DFT results

[optB88-vdW] Pd2SrBaTe2 [Pc, monoclinic] (remark: doubtful: it includes the strain energy of another functional's geometry): energy of mixing from BaPdTe and SrPdTe in the I41md structure = 7.029 meV/atom